Simulation summary

## boron-doped silicon (Fd-3m) with a substitutional dopant concentration of 9.2×10²⁰ cm⁻³ (1.85 at.%), periodic array of neutral dopants, at the undoped r2SCAN lattice, no spin-orbit coupling
HSE06 on r²SCAN geometries results
remark: this method missed its lab check
theoretical energy gap change of the dopant-free host with an equal number of holes in a homogeneous neutralizing background: -0.014 eV
Drude effective mass of the pure host with as many valence-band holes on a homogeneous negative background: 0.372 m0
unscreened plasmon energy of the undoped host at matched hole density in a homogeneous neutralizing background: 1.85 eV

## In2O3 (Ia-3) with F on 4.17% of the O sites (1.9×10²¹ cm⁻³), periodic array of neutral dopants, at the undoped r2SCAN lattice, no spin-orbit coupling
HSE06 on r²SCAN geometries results
remark: this method missed its lab check
theoretical energy gap change of the dopant-free host with an equal number of excess electrons in a homogeneous neutralizing background: -0.203 eV
blue shift of the absorption edge of the undoped host at the same electron concentration in jellium: 1.597 eV
electron optical mass in the jellium-doped pure host at equal carrier density: 0.428 m0
unscreened plasma frequency of the undoped host with the same number of electrons in a jellium background: 2.48 eV

## heavily germanium-doped InAs (F-43m, 1.1×10²¹ dopant atoms/cm³ on 6.25% of the indium sites), periodic array of neutral dopants, at the undoped r2SCAN+rVV10 lattice, no spin-orbit coupling
TASK on r²SCAN geometries results
remark: the same calculation in HSE06 missed its lab check
theoretical energy gap change of the dopant-free host with an equal number of excess electrons in a homogeneous neutralizing background: -0.039 eV

## zinc-blende SiC (3C, F-43m) with 6.25% Bi substitution on the C sublattice (3.0×10²¹ dopants/cm³), periodic array of neutral dopants, at the undoped r2SCAN lattice, no spin-orbit coupling
LAK on r²SCAN geometries results
remark: the same calculation in HSE06 missed its lab check
theoretical energy gap change of the dopant-free host with an equal number of excess electrons in a homogeneous neutralizing background: -0.103 eV
electron optical mass in the jellium-doped pure host at equal carrier density: 0.414 m0
unscreened plasma frequency of the undoped host with the same number of electrons in a jellium background: 3.17 eV

## SiGe (F-43m) with Al on 3.12% of the Ge sites (7.3×10²⁰ cm⁻³), ordered alloy, periodic array of neutral dopants, at the undoped r2SCAN lattice, no spin-orbit coupling
HSE06 on r²SCAN geometries results
remark: this method missed its lab check
theoretical energy gap change of the dopant-free host with an equal number of holes in a homogeneous neutralizing background: -0.006 eV
Drude effective mass of the pure host with as many valence-band holes on a homogeneous negative background: 0.321 m0
unscreened plasmon energy of the undoped host at matched hole density in a homogeneous neutralizing background: 1.77 eV

## Ge (Fd-3m) with Al on 3.12% of the Ge sites (1.4×10²¹ cm⁻³), periodic array of neutral dopants, at the undoped r2SCAN lattice, no spin-orbit coupling, conduction band edge taken at L
TASK on r²SCAN geometries results
remark: the same calculation in HSE06 missed its lab check; the band edge that is followed isn't the host's outermost in this method
theoretical energy gap change of the dopant-free host with an equal number of holes in a homogeneous neutralizing background: 0.017 eV

## GaAs (F-43m) with S replacing 1.56% of the As atoms (3.4×10²⁰ cm⁻³), periodic array of neutral dopants, at the undoped r2SCAN lattice, no spin-orbit coupling
TASK on r²SCAN geometries results
remark: the same calculation in HSE06 missed its lab check
theoretical energy gap change of the dopant-free host with an equal number of excess electrons in a homogeneous neutralizing background: -0.006 eV

## InP (F-43m) with Mg replacing 3.7% of the In atoms (7.3×10²⁰ cm⁻³), periodic array of neutral dopants, at the undoped r2SCAN+rVV10 lattice, no spin-orbit coupling
LAK on r²SCAN geometries results
remark: the same calculation in HSE06 missed its lab check
theoretical energy gap change of the dopant-free host with an equal number of holes in a homogeneous neutralizing background: 0.011 eV
optical band gap widening (undoped host, same hole concentration, jellium background): 0.358 eV
Drude effective mass of the pure host with as many valence-band holes on a homogeneous negative background: 0.558 m0
unscreened plasmon energy of the undoped host at matched hole density in a homogeneous neutralizing background: 1.34 eV

## SiGe (F-43m) with In replacing 3.7% of the Si atoms (8.7×10²⁰ cm⁻³), ordered alloy, periodic array of neutral dopants, at the undoped r2SCAN lattice, no spin-orbit coupling
HSE06 on r²SCAN geometries results
remark: this method missed its lab check
theoretical energy gap change of the dopant-free host with an equal number of holes in a homogeneous neutralizing background: -0.012 eV
Drude effective mass of the pure host with as many valence-band holes on a homogeneous negative background: 0.326 m0
unscreened plasmon energy of the undoped host at matched hole density in a homogeneous neutralizing background: 1.92 eV

## InGaZnO4 (R3m) with Sn on 25% of the Ga sites (3.1×10²¹ cm⁻³), crystal with Ga and Zn in separate layers, periodic array of neutral dopants, at the undoped r2SCAN lattice, no spin-orbit coupling
TASK on r²SCAN geometries results
remark: the same calculation in HSE06 missed its lab check
theoretical energy gap change of the dopant-free host with an equal number of excess electrons in a homogeneous neutralizing background: -0.074 eV
blue shift of the absorption edge of the undoped host at the same electron concentration in jellium: 1.866 eV
electron optical mass in the jellium-doped pure host at equal carrier density: 0.649 m0
unscreened plasma frequency of the undoped host with the same number of electrons in a jellium background: 2.55 eV

## Ti-substituted R3m InGaZnO4 (Ga-site fraction 4%, dopant density 4.9×10²⁰ cm⁻³), crystal with Ga and Zn in separate layers, periodic array of neutral dopants, at the undoped r2SCAN lattice, no spin-orbit coupling
TASK on r²SCAN geometries results
remark: the same calculation in HSE06 missed its lab check
theoretical energy gap change of the dopant-free host with an equal number of excess electrons in a homogeneous neutralizing background: -0.011 eV
blue shift of the absorption edge of the undoped host at the same electron concentration in jellium: 0.714 eV
electron optical mass in the jellium-doped pure host at equal carrier density: 0.367 m0
unscreened plasma frequency of the undoped host with the same number of electrons in a jellium background: 1.36 eV

## phosphorus-doped 4H-SiC (P6_3mc) with [P_C] = 7.6×10²⁰ cm⁻³ (1.56% of that sublattice), periodic array of neutral dopants, site beside 4 Si (hexagonal), at the undoped r2SCAN lattice, site symmetry 3m, no spin-orbit coupling
HSE06 on r²SCAN geometries results
remark: this method missed its lab check; another form is close in energy, and other methods may prefer it
theoretical energy gap change of the dopant-free host with an equal number of excess electrons in a homogeneous neutralizing background: -0.026 eV
electron optical mass in the jellium-doped pure host at equal carrier density: 0.408 m0
unscreened plasma frequency of the undoped host with the same number of electrons in a jellium background: 1.60 eV

## SiGe (F-43m) with Sb replacing 3.7% of the Si atoms (8.7×10²⁰ cm⁻³), ordered alloy, periodic array of neutral dopants, at the undoped r2SCAN lattice, no spin-orbit coupling
DFT (r2SCAN) results
remark: the same calculation in HSE06 missed its lab check
theoretical energy gap change of the dopant-free host with an equal number of excess electrons in a homogeneous neutralizing background: -0.010 eV
electron optical mass in the jellium-doped pure host at equal carrier density: 0.376 m0
unscreened plasma frequency of the undoped host with the same number of electrons in a jellium background: 1.78 eV

## GaAs (F-43m) with Sn replacing 3.12% of the Ga atoms (6.9×10²⁰ cm⁻³), periodic array of neutral dopants, at the undoped r2SCAN lattice, no spin-orbit coupling
TASK on r²SCAN geometries results
remark: the same calculation in HSE06 missed its lab check
theoretical energy gap change of the dopant-free host with an equal number of excess electrons in a homogeneous neutralizing background: -0.015 eV

## gallium-doped germanium (Fd-3m) with a substitutional dopant concentration of 8.1×10²⁰ cm⁻³ (1.85 at.%), periodic array of neutral dopants, at the undoped r2SCAN lattice, no spin-orbit coupling, conduction band edge taken at L
DFT (r2SCAN) results
remark: the same calculation in HSE06 missed its lab check; the band edge that is followed isn't the host's outermost in this method
theoretical energy gap change of the dopant-free host with an equal number of holes in a homogeneous neutralizing background: 0.009 eV

## heavily germanium-doped GaAs (F-43m, 1.4×10²¹ dopant atoms/cm³ on 6.25% of the arsenic sites), periodic array of neutral dopants, at the undoped r2SCAN lattice, no spin-orbit coupling
HSE06 on r²SCAN geometries results
remark: this method missed its lab check
theoretical energy gap change of the dopant-free host with an equal number of holes in a homogeneous neutralizing background: -0.024 eV
optical band gap widening (undoped host, same hole concentration, jellium background): 0.633 eV
Drude effective mass of the pure host with as many valence-band holes on a homogeneous negative background: 0.429 m0
unscreened plasmon energy of the undoped host at matched hole density in a homogeneous neutralizing background: 2.10 eV

## 2H-WS2 (P63/mmc) containing 2.3×10²¹ cm⁻³ substitutional Nb_W defects (12.5% of W sites), bulk layered crystal, periodic array of neutral dopants, at the undoped r2SCAN+rVV10 lattice, no spin-orbit coupling
HSE06 on r²SCAN+rVV10 geometries results
remark: this method missed its lab check
theoretical energy gap change of the dopant-free host with an equal number of holes in a homogeneous neutralizing background: -0.065 eV
Drude effective mass of the pure host with as many valence-band holes on a homogeneous negative background: 0.759 m0
unscreened plasmon energy of the undoped host at matched hole density in a homogeneous neutralizing background: 2.04 eV

## C2/m β-Ga2O3 with 1.67% Ge substitution on the Ga sublattice (6.3×10²⁰ dopants/cm³), periodic array of neutral dopants, site beside 4 O, at the undoped r2SCAN lattice, site symmetry m, no spin-orbit coupling
TASK on r²SCAN geometries results
remark: the same calculation in HSE06 missed its lab check; another form is close in energy, and other methods may prefer it
theoretical energy gap change of the dopant-free host with an equal number of excess electrons in a homogeneous neutralizing background: -0.024 eV
blue shift of the absorption edge of the undoped host at the same electron concentration in jellium: 0.761 eV
electron optical mass in the jellium-doped pure host at equal carrier density: 0.405 m0
unscreened plasma frequency of the undoped host with the same number of electrons in a jellium background: 1.47 eV

## cubic In2O3 (space group Ia-3) in which W replaces 3.12% of the In atoms (9.5×10²⁰ cm⁻³), periodic array of neutral dopants, site beside 6 O, at the undoped r2SCAN lattice, site symmetry 2, no spin-orbit coupling
DFT (r2SCAN) results
remark: the same calculation in HSE06 missed its lab check; another form is close in energy, and other methods may prefer it
theoretical energy gap change of the dopant-free host with an equal number of excess electrons in a homogeneous neutralizing background: -0.020 eV
blue shift of the absorption edge of the undoped host at the same electron concentration in jellium: 1.206 eV
electron optical mass in the jellium-doped pure host at equal carrier density: 0.388 m0
unscreened plasma frequency of the undoped host with the same number of electrons in a jellium background: 1.84 eV

## hexagonal ZnO (P63mc) with F substituting for 6.25% of the O atoms (2.6×10²¹ cm⁻³), periodic array of neutral dopants, at the undoped r2SCAN lattice, no spin-orbit coupling
HSE06 on r²SCAN geometries results
remark: this method missed its lab check
theoretical energy gap change of the dopant-free host with an equal number of excess electrons in a homogeneous neutralizing background: -0.273 eV
blue shift of the absorption edge of the undoped host at the same electron concentration in jellium: 1.819 eV
electron optical mass in the jellium-doped pure host at equal carrier density: 0.531 m0
unscreened plasma frequency of the undoped host with the same number of electrons in a jellium background: 2.62 eV

## SiGe (F-43m) with In replacing 1.56% of the Si atoms (3.7×10²⁰ cm⁻³), ordered alloy, periodic array of neutral dopants, at the undoped r2SCAN lattice, no spin-orbit coupling
LAK on r²SCAN geometries results
remark: the same calculation in HSE06 missed its lab check
theoretical energy gap change of the dopant-free host with an equal number of holes in a homogeneous neutralizing background: 0.007 eV
Drude effective mass of the pure host with as many valence-band holes on a homogeneous negative background: 0.314 m0
unscreened plasmon energy of the undoped host at matched hole density in a homogeneous neutralizing background: 1.27 eV

## 2H-phase MoS2 (P63/mmc) with 1% P-for-S substitution (dopant concentration 3.7×10²⁰ cm⁻³), bulk layered crystal, periodic array of neutral dopants, at the undoped r2SCAN+rVV10 lattice, no spin-orbit coupling
r²SCAN on r²SCAN+rVV10 geometries results
remark: the same calculation in HSE06 missed its lab check
theoretical energy gap change of the dopant-free host with an equal number of holes in a homogeneous neutralizing background: 0.004 eV
Drude effective mass of the pure host with as many valence-band holes on a homogeneous negative background: 0.787 m0
unscreened plasmon energy of the undoped host at matched hole density in a homogeneous neutralizing background: 0.804 eV

## InAs (F-43m) with Mg replacing 3.7% of the In atoms (6.6×10²⁰ cm⁻³), periodic array of neutral dopants, at the undoped r2SCAN+rVV10 lattice, no spin-orbit coupling
DFT (r2SCAN) results
remark: the same calculation in HSE06 missed its lab check
theoretical energy gap change of the dopant-free host with an equal number of holes in a homogeneous neutralizing background: 0.012 eV
optical band gap widening (undoped host, same hole concentration, jellium background): 0.442 eV
Drude effective mass of the pure host with as many valence-band holes on a homogeneous negative background: 0.482 m0
unscreened plasmon energy of the undoped host at matched hole density in a homogeneous neutralizing background: 1.37 eV

## In2O3 (Ia-3) doped on In sites at an atomic ratio Ge/(Ge + In) = 6.25% (1.9×10²¹ cm⁻³), periodic array of neutral dopants, site beside 6 O, at the undoped r2SCAN lattice, site symmetry -3, no spin-orbit coupling
LAK on r²SCAN geometries results
remark: the same calculation in HSE06 missed its lab check; another form is close in energy, and other methods may prefer it
theoretical energy gap change of the dopant-free host with an equal number of excess electrons in a homogeneous neutralizing background: -0.014 eV
blue shift of the absorption edge of the undoped host at the same electron concentration in jellium: 1.671 eV
electron optical mass in the jellium-doped pure host at equal carrier density: 0.462 m0
unscreened plasma frequency of the undoped host with the same number of electrons in a jellium background: 2.39 eV

## hexagonal ZnO (P63mc) with La substituting for 6.25% of the Zn atoms (2.6×10²¹ cm⁻³), periodic array of neutral dopants, at the undoped r2SCAN lattice, no spin-orbit coupling
HSE06 on r²SCAN geometries results
remark: this method missed its lab check
theoretical energy gap change of the dopant-free host with an equal number of excess electrons in a homogeneous neutralizing background: -0.273 eV
blue shift of the absorption edge of the undoped host at the same electron concentration in jellium: 1.819 eV
electron optical mass in the jellium-doped pure host at equal carrier density: 0.531 m0
unscreened plasma frequency of the undoped host with the same number of electrons in a jellium background: 2.62 eV

## GaAs (F-43m) with Se on 6.25% of the As sites (1.4×10²¹ cm⁻³), periodic array of neutral dopants, at the undoped r2SCAN lattice, no spin-orbit coupling
DFT (r2SCAN) results
remark: the same calculation in HSE06 missed its lab check
theoretical energy gap change of the dopant-free host with an equal number of excess electrons in a homogeneous neutralizing background: -0.008 eV

## R3m InGaZnO4 with 11.1% of the Ga atoms replaced by Ta (1.4×10²¹ cm⁻³), crystal with Ga and Zn in separate layers, periodic array of neutral dopants, at the undoped r2SCAN lattice, no spin-orbit coupling
TASK on r²SCAN geometries results
remark: the same calculation in HSE06 missed its lab check
theoretical energy gap change of the dopant-free host with an equal number of excess electrons in a homogeneous neutralizing background: -0.064 eV
blue shift of the absorption edge of the undoped host at the same electron concentration in jellium: 1.755 eV
electron optical mass in the jellium-doped pure host at equal carrier density: 0.624 m0
unscreened plasma frequency of the undoped host with the same number of electrons in a jellium background: 2.45 eV

## InP (F-43m) with Te replacing 3.7% of the P atoms (7.3×10²⁰ cm⁻³), periodic array of neutral dopants, at the undoped r2SCAN+rVV10 lattice, no spin-orbit coupling
HSE06 on r²SCAN geometries results
remark: this method missed its lab check
theoretical energy gap change of the dopant-free host with an equal number of excess electrons in a homogeneous neutralizing background: -0.043 eV

## tellurium-doped silicon (Fd-3m) with a substitutional dopant concentration of 7.7×10²⁰ cm⁻³ (1.56 at.%), periodic array of neutral dopants, at the undoped r2SCAN lattice, no spin-orbit coupling
HSE06 on r²SCAN geometries results
remark: this method missed its lab check
theoretical energy gap change of the dopant-free host with an equal number of excess electrons in a homogeneous neutralizing background: -0.048 eV
electron optical mass in the jellium-doped pure host at equal carrier density: 0.355 m0
unscreened plasma frequency of the undoped host with the same number of electrons in a jellium background: 2.45 eV

## InAs (F-43m) with Mg on 1.56% of the In sites (2.8×10²⁰ cm⁻³), periodic array of neutral dopants, at the undoped r2SCAN+rVV10 lattice, no spin-orbit coupling
DFT (r2SCAN) results
remark: the same calculation in HSE06 missed its lab check
theoretical energy gap change of the dopant-free host with an equal number of holes in a homogeneous neutralizing background: 0.005 eV
optical band gap widening (undoped host, same hole concentration, jellium background): 0.252 eV
Drude effective mass of the pure host with as many valence-band holes on a homogeneous negative background: 0.470 m0
unscreened plasmon energy of the undoped host at matched hole density in a homogeneous neutralizing background: 0.903 eV

## zinc-blende SiC (3C, F-43m) with 6.25% As substitution on the Si sublattice (3.0×10²¹ dopants/cm³), periodic array of neutral dopants, at the undoped r2SCAN lattice, no spin-orbit coupling
DFT (r2SCAN) results
remark: the same calculation in HSE06 missed its lab check
theoretical energy gap change of the dopant-free host with an equal number of excess electrons in a homogeneous neutralizing background: -0.027 eV
electron optical mass in the jellium-doped pure host at equal carrier density: 0.411 m0
unscreened plasma frequency of the undoped host with the same number of electrons in a jellium background: 3.18 eV

## ZnO (P63mc) with Hf on 2.08% of the Zn sites (8.8×10²⁰ cm⁻³), periodic array of neutral dopants, at the undoped r2SCAN lattice, no spin-orbit coupling
LAK on r²SCAN geometries results
remark: the same calculation in HSE06 missed its lab check
theoretical energy gap change of the dopant-free host with an equal number of excess electrons in a homogeneous neutralizing background: -0.015 eV
blue shift of the absorption edge of the undoped host at the same electron concentration in jellium: 1.605 eV
electron optical mass in the jellium-doped pure host at equal carrier density: 0.519 m0
unscreened plasma frequency of the undoped host with the same number of electrons in a jellium background: 2.16 eV